Computed values

HSE06 gives the monoclinic HgZn2Se3(010) surface (space group Cc) (slab thickness = 18.5 Å) an ionisation energy of 6.1 eV.
PBEsol predicts that the (110) surface of Co3Pt4Cu (space group P4/mmm) (5.7 Å film) has a surface energy γ of 2.5 J m⁻².
OFR2 gives neutral N at an interstitial site (N_i) in monoclinic Y6PSe3S2 (space group C2/m) (supercell size: 36 atoms, reference: pure elements) (remark: doubtful: it includes the strain energy of another functional's geometry) a formation energy of -0.7 eV.
PBEsol+SOC gives the neutral Ba vacancy (V_Ba) (site 1 of 2) in trigonal Ba3Ru2NiO9 (space group P-3m1) (30-atom host supercell) (remark: not the ground state; doubtful: the moment doesn't fit the electron count, so bands are partly filled on this k-mesh) a total spin magnetic moment of the cell of 1.674 μB, a maximum local spin moment of 0.598 μB and a highest atom-resolved orbital moment mL in absolute value of 0.045 μB.